First-principles data

| compound | symmetry | theory | shear modulus [GPa] | modulus of elasticity in tension [GPa] |
|---|---|---|---|---|
| MnNi2 | P4/mmm, No. 123 | DFT-r2SCAN | 97 | 246 |
| RbZnSn3 | Cmcm, No. 63 | DFT-r2SCAN | 18 | 46 |
| ZrNb2C2 | Immm, No. 71 | DFT-r2SCAN | 135 | 332 |
| thortveitite-type indium disilicate | - | r2SCAN+rVV10 | 69 | 183 |
| LuRuGe | Pnma, No. 62 | r2SCAN+rVV10 | 52 | 141 |
| Zn2SnS4 | I-42m, No. 121 | DFT-r2SCAN | 25 | 62 |
| Sr2Co4GaSi3 | P4mm, No. 99 | DFT-PBEsol | 63 | 151 |
| arsenic(V) sulfide (As2S5) | Fdd2, No. 43 | r2SCAN+rVV10 | 9 | 21 |
| Pb3GeTe4 | Pm-3m, No. 221 | r2SCAN+rVV10 | 30.1 | 74 |
| olivine-type lithium cobalt arsenate | - | r2SCAN+U | 48 | 123 |
| Cs2MoS4 | Pnma | r2SCAN+rVV10 | 9 | 23 |
| Ti6Bi2P | P-62m, No. 189 | DFT-r2SCAN | 49 | 130 |
| barium manganate(V) (Ba3Mn2O8) | R-3m, No. 166 | r2SCAN+U | 35 | 91 |
| Ni2ScSbO6 | R3, No. 146 | DFT-r2SCAN | 90 | 234 |
| BaBiF5 | P21/c, No. 14 | r2SCAN+rVV10 | 24 | 61 |
| ZrV2O6 | Cm, No. 8 | r2SCAN+U | 75 | 196 |